Calculations on ordered In0.25Ga0.75Se (Cm, no. 8) (+2.25% uniaxial strain parallel to [100]) with PET-OMAD-S+D3(BJ) (machine-learned potential) yield an atomic volume of 24.4 Å³/atom.